DFT results

We ran r2SCAN+SOC on ZnIn₂SnAs₄ (I-42m) and found that its spin-orbit split-off energy is 0.32 eV, its spin splitting ΔEVB is 0.00 meV, its linear spin-splitting coefficient for holes is 0.19 eV Å, its spin splitting of the conduction band is 0.00 meV and its SOC-induced spin-splitting parameter α (conduction band) is 0.21 eV Å.
When Ag₃NbS₄ (P-43m) is calculated with r2SCAN+SOC, the spin-orbit split-off energy is 0.072 eV, the spin splitting ΔEVB is 0.00 meV and the spin splitting of the conduction band is 0.00 meV.
We ran r2SCAN+SOC on half-Heusler TiPdSn (F-43m) and found that its spin-orbit split-off energy is 0.097 eV, its spin splitting ΔEVB is 0.00 meV, its spin splitting of the conduction band is 8 meV and its SOC-induced spin-splitting parameter α (conduction band) is 0.19 eV Å.
When ordered MgSe₀.₇₅S₀.₂₅ (Pm-3m) is calculated with r2SCAN+SOC, the spin-orbit split-off energy is 0.34 eV, the spin splitting ΔEVB is 0.00 meV, the linear spin-splitting coefficient for holes is 0.00 eV Å, the spin splitting of the conduction band is 0.00 meV and the SOC-induced spin-splitting parameter α (conduction band) is 0.00 eV Å.
When Cu2CdGeS4 (I-42m) is calculated with r2SCAN+SOC, the spin-orbit split-off energy is 0.053 eV, the spin splitting ΔEVB is 0.00 meV, the spin splitting of the conduction band is 0.00 meV and the SOC-induced spin-splitting parameter α (conduction band) is 0.08 eV Å.
We ran r2SCAN+SOC on spinel Y₂CdS₄ (Fd-3m) and found that its spin-orbit split-off energy is 0.091 eV, its spin splitting ΔEVB is 0.00 meV, its linear spin-splitting coefficient for holes is 0.00 eV Å, its spin splitting of the conduction band is 0.00 meV and its SOC-induced spin-splitting parameter α (conduction band) is 0.00 eV Å.
When Ba₂SrS₃ (Immm) is calculated with r2SCAN+SOC, the spin-orbit split-off energy is 0.13 eV, the spin splitting ΔEVB is 0.00 meV, the linear spin-splitting coefficient for holes is 0.00 eV Å, the spin splitting of the conduction band is 0.00 meV and the SOC-induced spin-splitting parameter α (conduction band) is 0.00 eV Å.
We ran r2SCAN+SOC on Ag2CuIBr2 (Cmc21) and found that its spin-orbit split-off energy is 0.17 eV, its spin splitting ΔEVB is 0.00 meV, its spin splitting of the conduction band is 0.00 meV and its SOC-induced spin-splitting parameter α (conduction band) is 0.09 eV Å.
We ran r2SCAN+SOC on cubic molybdenum(VI) fluoride and found that its spin-orbit split-off energy is 0.033 eV, its spin splitting ΔEVB is 0.00 meV, its linear spin-splitting coefficient for holes is 0.00 eV Å, its spin splitting of the conduction band is 0.00 meV and its SOC-induced spin-splitting parameter α (conduction band) is 0.00 eV Å.
We ran r2SCAN+SOC on HfTiPd₂Sn₂ (Pm) and found that its spin-orbit split-off energy is 0.059 eV, its spin splitting ΔEVB is 8 meV, its spin splitting of the conduction band is 0.00 meV and its SOC-induced spin-splitting parameter α (conduction band) is 0.09 eV Å.
When Si(CN₂)₂ (silicon dicarbodiimide) (Pn-3m) is calculated with r2SCAN+SOC, the spin-orbit split-off energy is 0.010 eV, the spin splitting ΔEVB is 0.00 meV, the linear spin-splitting coefficient for holes is 0.00 eV Å, the spin splitting of the conduction band is 0.00 meV and the SOC-induced spin-splitting parameter α (conduction band) is 0.00 eV Å.
When Li₂CaZrSe₄ (P2/m) is calculated with r2SCAN+SOC, the spin-orbit split-off energy is 0.41 eV, the spin splitting ΔEVB is 0.00 meV, the linear spin-splitting coefficient for holes is 0.00 eV Å, the spin splitting of the conduction band is 0.00 meV and the SOC-induced spin-splitting parameter α (conduction band) is 0.00 eV Å.